BeSiAsP in I212121, (110) surface, ending in BeSiP2 over BeSiAs2, from the bulk band edges by hybrid DFT (HSE06) → ionization energy 5.75 eV
(010)-oriented double perovskite WCoCa₂O₆ surface, O-terminated, with O beneath, from the bulk band edges by r2SCAN+U → ionization energy 6.34 eV
(111̄)-oriented ordered Ga₀.₇₅Al₀.₂₅N surface in Cm, No. 8, GaAlN₂-terminated, with Ga₂N₂ beneath, from the bulk band edges by hybrid DFT (HSE06) → ionization energy 6.44 eV
(112)-oriented CsSbClF₃ surface in I4̄2m, No. 121, SbF₂-terminated, with 2 F beneath, from the bulk band edges by DFT (r2SCAN) → ionization energy 6.28 eV
(010)-oriented VSrO₃ surface in P2₁/m, No. 11, VSrO3-terminated, with VSrO3 beneath, from the bulk band edges by hybrid DFT (HSE06) → ionization energy 4.63 eV
(100)-oriented Mn₃Co₂O₈ surface in Pmn2₁, No. 31, terminated by Mn (out of MnO), with O (out of MnO) and O beneath, from the bulk band edges by hybrid DFT (HSE06) → ionization energy 6.11 eV
(100)-oriented VSrN₂ surface in P2₁/c, No. 14, Sr-terminated, with N beneath, from the bulk band edges by hybrid DFT (HSE06) → ionization energy 1.72 eV
(101)-oriented Cu₂Ag₂O₃ surface in I4₁/amd, No. 141, terminated by 2 O, with AgCu₃ beneath, from the bulk band edges by DFT (r2SCAN) → ionization energy 5.58 eV
(011)-oriented FeSrP₂O₇ surface in P2₁/c, No. 14, Sr-terminated, with a half layer of O, Fe and O beneath, from the bulk band edges by r2SCAN+U → ionization energy 4.38 eV
CsBC3BrF9 in P213, (110) surface, ending in F (out of CF) over half a plane of F, half a plane of F, half a plane of F, F, C (out of CF) and C, from the bulk band edges by hybrid DFT (HSE06) → ionization energy 8.58 eV
(111)-oriented ordered Ba₀.₇₅Sr₀.₂₅S surface in P4/mmm, No. 123, terminated by a half layer of BaS, with BaS and SrS beneath, from the bulk band edges by hybrid DFT (HSE06) → ionization energy 4.95 eV
(111)-oriented half-Heusler PdYSb surface, Sb-terminated, with Pd beneath, from the bulk band edges by DFT (r2SCAN) → ionization energy 5.01 eV
LiSrBi in Pnma, (101) surface, ending in Bi over 2 Sr, from the bulk band edges by r2SCAN+rVV10 → ionization energy 3.10 eV
CaAlB3O7 in Cmme, (010) surface, ending in CaO over BO, from the bulk band edges by DFT (r2SCAN) → ionization energy 5.80 eV
(110)-oriented FeMgF₄ surface in Cmmm, No. 65, F-terminated, with Mg beneath, from the bulk band edges by r2SCAN+U → ionization energy 6.17 eV
(100)-oriented TiSc₂O₅ surface in Cmc2₁, No. 36, TiSc2O5-terminated, with TiSc2O5 beneath, from the bulk band edges by hybrid DFT (HSE06) → ionization energy 7.15 eV
(100)-oriented WTiCrO₆ surface in P4₂nm, No. 102, terminated by 3 O, with CrTiW beneath, from the bulk band edges by r2SCAN+U → ionization energy 6.40 eV
(100)-oriented Ti₄SrBa₃O₁₂ surface in I4mm, No. 107, terminated by a half layer of Ti₄O₈, with Ba₃SrO₄ beneath, from the bulk band edges by hybrid DFT (HSE06) → ionization energy 6.52 eV
(112̄0)-oriented BiAgBa₃O₆ surface in R3̄c, No. 167, Ba₂O₂-terminated, with Ba beneath, from the bulk band edges by hybrid DFT (HSE06) → ionization energy 4.28 eV
(110)-oriented Fe₂Ba₂LiN₃ surface in C2/c, No. 15, N-terminated, with Fe beneath, from the bulk band edges by hybrid DFT (HSE06) → ionization energy 2.46 eV
Rb2C6O4Br2·2H2O in P21/c, (101) surface, ending in Rb (out of RbC2O2H) over Br, half a plane of H, O, C, C2O2H (out of RbC2O2H), RbC2O2H, C, O, Br, 2 H, Br, O, C, RbC2O2H and RbC2O2H, from the bulk band edges by hybrid DFT (HSE06) → ionization energy 5.00 eV
(101)-oriented ZnCdMg₂S₄ surface in I4̄2m, No. 121, terminated by a half layer of Mg, with S beneath, from the bulk band edges by DFT (r2SCAN) → ionization energy 6.24 eV
(101)-oriented CdMgSi₂P₄ surface in I4̄, No. 82, terminated by a half layer of P, with Mg beneath, from the bulk band edges by hybrid DFT (HSE06) → ionization energy 5.38 eV
(101)-oriented GaCuTeS surface in I2₁2₁2₁, No. 24, Cu-terminated, with S beneath, from the bulk band edges by hybrid DFT (HSE06) → ionization energy 5.38 eV
(111̄)-oriented Ge₂MoO₆ surface in C2/c, No. 15, O-terminated, with Ge beneath, from the bulk band edges by hybrid DFT (HSE06) → ionization energy 6.47 eV
(011̄)-oriented Mn₃NbP₄O₁₆ surface in P1, No. 1, terminated by a half layer of O, with P and O beneath, from the bulk band edges by hybrid DFT (HSE06) → ionization energy 8.25 eV
H5As3O10 in P-1, (111) surface, ending in H over half a plane of O, half a plane of O and O, from the bulk band edges by hybrid DFT (HSE06) → ionization energy 9.89 eV
Mg2SnGeP4 in I-4, (101) surface, ending in half a plane of P over Mg, from the bulk band edges by DFT (r2SCAN) → ionization energy 5.60 eV
Sr2WO5 in Pnma, (100) surface, ending in 2 O over Sr (out of SrW), O, W (out of SrW) and O, from the bulk band edges by DFT (r2SCAN) → ionization energy 5.68 eV
(100)-oriented cubic aluminum fluoride surface, terminated by a half layer of F, with AlF₂ beneath, from the bulk band edges by DFT (r2SCAN) → ionization energy 12.10 eV
(0001)-oriented Mo₃WSe₄S₄ surface in P3m1, No. 156, S-terminated, with Mo, S and Se beneath, from the bulk band edges by hybrid DFT (HSE06) → ionization energy 5.53 eV
(11̄0)-oriented CuP₁₅ surface in P1̄, No. 2, terminated by 2 P, with P beneath, from the bulk band edges by hybrid DFT (HSE06) → ionization energy 5.56 eV